First-principles data

Task: estimate the r2SCAN+rVV10 shifted to the HSE06 gap result for In2CrZr2Se6 (C2/m).
Answer: refractive index at long wavelengths 3.90, electronic permittivity 15.2, refractive index at 589 nm 3.78, birefringence at long wavelengths 0.694, birefringence at 589 nm 0.237 and onset of direct absorption at 1 per μm 0.72 eV

Task: estimate the r2SCAN shifted to the HSE06 gap result for Ba2(CN2)F2 (P-3m1).
Answer: refractive index at long wavelengths 1.67, electronic permittivity 2.79, refractive index at 589 nm 1.70, birefringence at long wavelengths 0.262, birefringence at 589 nm 0.286 and Abbe number 40

Q: What does r2SCAN+rVV10 shifted to the HSE06 gap give for C6H16Cl4N2Pb (P21/c, #14)?
A: The refractive index at long wavelengths is 1.74, the electronic permittivity is 3.03, the refractive index at 589 nm is 1.78, the birefringence at long wavelengths is 0.037, the birefringence at 589 nm is 0.046 and the Abbe number is 26.

Q: What does r2SCAN shifted to the HSE06 gap give for β-AlCaF5?
A: The refractive index at long wavelengths is 1.39, the electronic permittivity is 1.92, the refractive index at 589 nm is 1.39, the birefringence at long wavelengths is 0.005, the birefringence at 589 nm is 0.005 and the Abbe number is 120.

Task: estimate the r2SCAN shifted to the HSE06 gap result for KRuO4 (I41/a).
Answer: refractive index at long wavelengths 2.06, electronic permittivity 4.22, refractive index at 589 nm 2.12, birefringence at long wavelengths 0.058, birefringence at 589 nm 0.301 and onset of direct absorption at 1 per μm 1.77 eV

Q: What does r2SCAN+rVV10 shifted to the HSE06 gap give for CsKCdCl4 (P21/m)?
A: The refractive index at long wavelengths is 1.63, the electronic permittivity is 2.66, the refractive index at 589 nm is 1.65, the birefringence at long wavelengths is 0.024, the birefringence at 589 nm is 0.025 and the Abbe number is 42.

Task: estimate the r2SCAN+rVV10 shifted to the HSE06 gap result for Ba2BiI (R-3m, #166).
Answer: refractive index at long wavelengths 2.60, electronic permittivity 6.74, refractive index at 589 nm 3.01, birefringence at long wavelengths 0.037, birefringence at 589 nm 0.042 and onset of direct absorption at 1 per μm 1.48 eV

Task: estimate the r2SCAN+rVV10 shifted to the HSE06 gap result for AsBiCs2Yb2 (P4mm, #99).
Answer: refractive index at long wavelengths 2.61, electronic permittivity 6.80, refractive index at 589 nm 3.12, birefringence at long wavelengths 0.030, birefringence at 589 nm 0.113 and onset of direct absorption at 1 per μm 1.55 eV

Q: What does r2SCAN shifted to the HSE06 gap + SOC give for AuBiCaSr (F-43m, #216)?
A: The refractive index at long wavelengths is 6.55, the electronic permittivity is 42.8, the refractive index at 589 nm is 2.62, the onset of direct absorption at 1 per μm is 0.20 eV, the theoretical onset above band gap is 0.09 eV and the onset of direct absorption at 10 per μm is 0.64 eV.

Task: estimate the r2SCAN shifted to the HSE06 gap result for Cs2F4O2Pu (C2/m, #12).
Answer: refractive index at long wavelengths 1.61, electronic permittivity 2.59, refractive index at 589 nm 1.63, birefringence at long wavelengths 0.183, birefringence at 589 nm 0.191 and Abbe number 56

Q: What does r2SCAN shifted to the HSE06 gap give for AuIrSe2 (R-3m)?
A: The refractive index at long wavelengths is 3.22, the electronic permittivity is 10.4, the refractive index at 589 nm is 3.97, the birefringence at long wavelengths is 0.237, the birefringence at 589 nm is 0.810 and the onset of direct absorption at 1 per μm is 2.14 eV.

Q: What does r2SCAN+rVV10 shifted to the HSE06 gap give for BeCl2H12N4 (Pna21, #33)?
A: The refractive index at long wavelengths is 1.57, the electronic permittivity is 2.48, the refractive index at 589 nm is 1.59, the birefringence at long wavelengths is 0.012, the birefringence at 589 nm is 0.012 and the Abbe number is 53.

Q: What does r2SCAN+rVV10 shifted to the HSE06 gap give for Cs2PoI4 (I4/mmm)?
A: The refractive index at long wavelengths is 2.08, the electronic permittivity is 4.32, the refractive index at 589 nm is 2.24, the birefringence at long wavelengths is 0.466, the birefringence at 589 nm is 0.621 and the onset of direct absorption at 1 per μm is 3.40 eV.

Task: estimate the r2SCAN+rVV10 shifted to the HSE06 gap result for As5Ba2In5 (Pnma, #62).
Answer: refractive index at long wavelengths 3.59, electronic permittivity 12.9, refractive index at 589 nm 4.28, birefringence at long wavelengths 0.143, birefringence at 589 nm 0.280 and onset of direct absorption at 1 per μm 1.05 eV

Q: What does r2SCAN+U shifted to the HSE06 gap give for F7MoNa3 (Cm, #8)?
A: The refractive index at long wavelengths is 1.48, the electronic permittivity is 2.20, the refractive index at 589 nm is 1.50, the birefringence at long wavelengths is 0.026, the birefringence at 589 nm is 0.029 and the Abbe number is 52.

Q: What does r2SCAN shifted to the HSE06 gap + SOC give for ClSbTe (P63mc, #186)?
A: The refractive index at long wavelengths is 3.21, the electronic permittivity is 10.3, the refractive index at 589 nm is 4.02, the birefringence at long wavelengths is 0.411, the birefringence at 589 nm is 0.911 and the onset of direct absorption at 1 per μm is 1.45 eV.

Task: estimate the r2SCAN+U shifted to the HSE06 gap result for FeO6PuSr2 (P21/c, #14).
Answer: refractive index at long wavelengths 2.14, electronic permittivity 4.57, refractive index at 589 nm 2.22, birefringence at long wavelengths 0.019, birefringence at 589 nm 0.022 and onset of direct absorption at 1 per μm 2.88 eV

Q: What does r2SCAN+U+rVV10 shifted to the HSE06 gap give for Br6Cd2Co (P-31m, #162)?
A: The refractive index at long wavelengths is 1.99, the electronic permittivity is 3.97, the refractive index at 589 nm is 2.05, the birefringence at long wavelengths is 0.048, the birefringence at 589 nm is 0.053 and the Abbe number is 25.

Task: estimate the r2SCAN shifted to the HSE06 gap result for AsNaO5Pb (C2/c, #15).
Answer: refractive index at long wavelengths 1.91, electronic permittivity 3.65, refractive index at 589 nm 1.97, birefringence at long wavelengths 0.112, birefringence at 589 nm 0.119 and Abbe number 18

Q: What does r2SCAN shifted to the HSE06 gap give for elpasolite Cs2F6InK?
A: The refractive index at long wavelengths is 1.48, the electronic permittivity is 2.19, the refractive index at 589 nm is 1.49, the Abbe number is 87, the onset of direct absorption at 1 per μm is 8.22 eV and the theoretical onset above band gap is 0.39 eV.

Task: estimate the r2SCAN shifted to the HSE06 gap result for YbAgO2 (R-3m).
Answer: refractive index at long wavelengths 2.00, electronic permittivity 4.00, refractive index at 589 nm 2.05, birefringence at long wavelengths 0.054, birefringence at 589 nm 0.064 and Abbe number 30

Task: estimate the r2SCAN shifted to the HSE06 gap result for O8ScSe2V (P21/c, #14).
Answer: refractive index at long wavelengths 1.92, electronic permittivity 3.71, refractive index at 589 nm 1.97, birefringence at long wavelengths 0.103, birefringence at 589 nm 0.113 and Abbe number 26

Task: estimate the r2SCAN shifted to the HSE06 gap result for AsCsH2O3S (Cm, #8).
Answer: refractive index at long wavelengths 1.71, electronic permittivity 2.92, refractive index at 589 nm 1.73, birefringence at long wavelengths 0.147, birefringence at 589 nm 0.161 and Abbe number 39

Q: What does r2SCAN shifted to the HSE06 gap give for FKO6Te3 (R-3, #148)?
A: The refractive index at long wavelengths is 1.97, the electronic permittivity is 3.87, the refractive index at 589 nm is 2.02, the birefringence at long wavelengths is 0.167, the birefringence at 589 nm is 0.189 and the Abbe number is 24.

Q: What does r2SCAN shifted to the HSE06 gap + SOC give for CsRb2KAu4 (R-3m)?
A: The refractive index at long wavelengths is 2.61, the electronic permittivity is 6.79, the refractive index at 589 nm is 3.31, the birefringence at long wavelengths is 0.007, the birefringence at 589 nm is 0.023 and the onset of direct absorption at 1 per μm is 1.49 eV.

Task: estimate the r2SCAN+rVV10 shifted to the HSE06 gap result for Cs3Se6U2Y (C2/m, #12).
Answer: refractive index at long wavelengths 2.55, electronic permittivity 6.53, refractive index at 589 nm 2.10, birefringence at long wavelengths 0.482, birefringence at 589 nm 0.309 and onset of direct absorption at 1 per μm 1.10 eV

Task: estimate the r2SCAN shifted to the HSE06 gap + SOC result for Ba2Bi2Mg (Cmc21, #36).
Answer: refractive index at long wavelengths 3.38, electronic permittivity 11.4, refractive index at 589 nm 3.80, birefringence at long wavelengths 0.040, birefringence at 589 nm 0.204 and onset of direct absorption at 1 per μm 0.70 eV

Q: What does r2SCAN shifted to the HSE06 gap + SOC give for Rb2Pa2O5F2 (I4/mmm)?
A: The refractive index at long wavelengths is 1.75, the electronic permittivity is 3.05, the refractive index at 589 nm is 1.77, the birefringence at long wavelengths is 0.077, the birefringence at 589 nm is 0.084 and the Abbe number is 37.

Q: What does r2SCAN shifted to the HSE06 gap give for RbTl2In3F12 (R-3m)?
A: The refractive index at long wavelengths is 1.56, the electronic permittivity is 2.45, the refractive index at 589 nm is 1.59, the birefringence at long wavelengths is 0.034, the birefringence at 589 nm is 0.037 and the Abbe number is 38.

Q: What does r2SCAN+U shifted to the HSE06 gap give for TiV7O12 (P1)?
A: The refractive index at long wavelengths is 2.88, the electronic permittivity is 8.28, the refractive index at 589 nm is 2.59, the birefringence at long wavelengths is 0.371, the birefringence at 589 nm is 0.307 and the onset of direct absorption at 1 per μm is 1.15 eV.

Q: What does r2SCAN+rVV10 shifted to the HSE06 gap give for C10H8N2O7P2Sn3 (P-1, #2)?
A: The refractive index at long wavelengths is 1.91, the electronic permittivity is 3.66, the refractive index at 589 nm is 1.99, the birefringence at long wavelengths is 0.096, the birefringence at 589 nm is 0.117 and the Abbe number is 13.

Task: estimate the r2SCAN shifted to the HSE06 gap result for NaTaN2 (R-3m).
Answer: refractive index at long wavelengths 2.71, electronic permittivity 7.34, refractive index at 589 nm 2.96, birefringence at long wavelengths 0.592, birefringence at 589 nm 0.763 and onset of direct absorption at 1 per μm 2.92 eV